First-principles data

When alpha-SnO (space group P4/nmm) (-1.5% biaxial strain in the (001) plane) is calculated with TPSS, the density of states within about 0.2 eV of the Fermi level is 0.056 states/eV per atom.